Computed values

Formula, Symmetry, Case, Method, Remark, Result
AuAg2In(1 0 0), "I4/mmm, no. 139", 6.1-Å-thick slab, PBEsol, -, surface energy γ 1.04 J/m2
K2PbSSe, "P-1, no. 2", "antimony incorporated on the selenium sublattice (Sb_Se), 1 of 6 replaced", PBEsol, doubtful: it relaxed to a cell whose proportions differ from the given one's by over 8%, net spin magnetic moment per cell 1 μ_B; highest spin moment of any atom 0.273 μ_B
LaRhNiP2, P4/nmm, -, PBEsol, without LO-TO splitting, top zone-centre optical mode 367 cm^-1
BaCrO4, I41/a, "Mo substituting for Cr, 1 in 10", optB88-vdW, doubtful: it includes the strain energy of another functional's geometry, substitutional energy -0.53 eV
Tl2MnSnTe4, "I-42m, no. 121", "neutral tellurium-on-tin antisite defect (Te_Sn), 32-atom supercell, referenced to the pure elements", r2SCAN+rVV10, not the ground state, ΔEf 1.70 eV
Fe2O3, R-3c, "P substituting for O, 1 in 24", PBEsol, -, D(E) averaged from about 0.4 eV below to about 0.4 eV above EF 0.761 states/eV per atom; electron spin polarization in an energy window around EF -68.40 %; highest spin moment of any atom 1.295 μ_B
Ba2Ti3Se8(1 1 0), "C2/m, no. 12", 19.8-Å-thick slab, TASK, -, ionization potential 4.55 eV
InFe3Ir4O14, "R-3m, no. 166", -, r²SCAN, not the ground state; doubtful, D(E) averaged from about 0.4 eV below to about 0.4 eV above EF 0.437 states/eV per atom; electron spin polarization in an energy window around EF 35.19 %; G_Hill 85.81 GPa; Young's modulus (Voigt–Reuss–Hill average) 227.2 GPa; highest spin moment of any atom 3.984 μ_B; Poisson's ratio (Voigt–Reuss–Hill average) 0.324
SrCa2Cu2, P4/mbm, "Hf substituting for Sr, 1 in 6", N12, doubtful: it includes the strain energy of another functional's geometry, substitutional energy 0.85 eV
Cs2Li2CdHgSe4, "C222, no. 21", -, PBEsol, -, me* 0.17 mₑ
TiNi2Si2, "P4/nmm, no. 129", -, MACE-MPA-0 (machine-learned potential), -, E_form -0.62 eV/atom
Ca2HfZrSb4, P2/m, "neutral Hf-on-Zr antisite, 32-atom cell", HSE06, -, D(E) averaged from about 0.4 eV below to about 0.4 eV above EF 0.160 states/eV per atom
Y3PSbAs, C2/m, -, PBEsol, -, V/N 24.7 Å3/atom
Cs2TlSb(0 1 0), "Imm2, no. 44", 9.4-Å-thick slab, r²SCAN, -, ionization potential 2.16 eV
ZrV3Mo2Ge4, "Amm2, no. 38", -, LAK, doubtful: it includes the strain energy of another functional's geometry, enthalpy of mixing ΔH_mix from the P4/mbm end members V2MoGe2 and Zr2MoGe2 50.83 meV atom⁻¹
NbW2(1 0 0), "Cmmm, no. 65", 9.5-Å-thick slab, HSE06, -, computed energy gap 0.00 eV
dolomite-type MnB2SnO6, -, -, r2SCAN+rVV10, -, highest spin moment of any atom 4.446 μ_B
Pt3Ag5, "R-3m, no. 166", -, LDA, -, D(E) averaged from about 0.4 eV below to about 0.4 eV above EF 0.445 states/eV per atom
Ca2MnO3, "P-3m1, no. 164", "indium incorporated on the manganese sublattice (In_Mn), 1 of 4 replaced", optPBE-vdW, "doubtful: the moment doesn't fit the electron count, so bands are partly filled on this k-mesh", net spin magnetic moment per cell 14.88 μ_B; highest spin moment of any atom 4.417 μ_B
Ti3Nb3Ta2C6, Pm, -, PBEsol, -, V/N 11.9 Å3/atom
Ca2Au4Ga3Sn, "C222, no. 21", "zinc incorporated on the gold sublattice (Zn_Au) (site 3 of 3), 1 of 12 replaced", HSE12, -, D(E) averaged from about 0.4 eV below to about 0.4 eV above EF 0.312 states/eV per atom
BaMgPt2In, "I-4m2, no. 119", -, r²SCAN, -, E_form -0.83 eV/atom
Ba7LaBi2Se4, "P1, no. 1", two widely spaced dopants, MS-PBEl, -, D(E) averaged from about 0.4 eV below to about 0.4 eV above EF 0.695 states/eV per atom
Fe6ZrGe4(0001), "R-3m, no. 166", 6.6-Å-thick slab, PBEsol+DMFT, not the ground state, largest paramagnetic-state d-shell local moment at long times 1.941 μ_B; maximum instantaneous local moment of a d shell 2.437 μ_B; quasiparticle mass enhancement 4.490
WRh5(0 1 0), "Amm2, no. 38", 6.8-Å-thick slab, HSE06, doubtful: it includes the strain energy of another functional's geometry, surface energy γ 2.79 J/m2
Rh3Pt, Pm-3m, "Fe substituting for Rh, 1 in 24", MACE-MPA-0 (machine-learned potential), -, substitutional energy -0.41 eV
sodium lanthanum titanate (NaLaTi2O6), "R3, no. 146", "neutral titanium-site vacancy (V_Ti) (site 1 of 2), 40 atoms/cell", r2SCAN+D3(BJ), -, net spin magnetic moment per cell 4 μ_B; highest spin moment of any atom 0.806 μ_B
TaVMo2O11, "R3m, no. 160", "2D slab, 2 layers thick", HSE06+D3, -, computed Eg^dir 2.036 eV
Pd6SnTe2(10-10), "P-62m, no. 189", 12.9-Å-thick slab, HSE06, -, D(E) averaged from about 0.2 eV below to about 0.2 eV above EF 0.298 states/eV per atom
L12 TiPd3, Pm-3m, "Zn substituting for Pd, 1 in 24", PBEsol+SOC, -, substitutional energy 1.04 eV
ZnCrAlS4, "Imma, no. 74", -, PBEsol, -, highest spin moment of any atom 2.727 μ_B
AuSnSbTe3(0 1 0), "P21/m, no. 11", 4.3-Å-thick slab, r²SCAN, -, ionization potential 4.97 eV